Calculated properties

bare monoclinic HfO2(001), surface Hf atom (bonded to 6 O; 0.9 Å below the adsorbate-free surface's top heavy atom) beside reacted H2O2 (split into HO2 (on Hf) and H (on O)), coverage 0.95 per nm² by r²SCAN+rVV10 (remark: the surface is metastable, as it has a lower form; other products may be lower) -> distance from Hf to its nearest bonded O neighbour 2.03 angstrom, max. Hf-O bond distance 2.22 angstrom